C2N2 (Pbca, no. 61), scheme: MBD, parts: molecules
functional: HSE06 without dispersion (on r2SCAN+rVV10's structures)
lattice energy in HSE06 without a dispersion term: 7.5 kJ/mol